added Tl atom in organosilicate glass (SiCOH), methyl-to-silicon ratio 2:3, charge state +2, ground-state site in each structural model, averaged over models
functional: DFT-r2SCAN
remark: this method missed its lab check; the glass is a bond-switching model; charge or spin leaves the guest in some cells
nearest-neighbor distance of Tl: 2.75 Å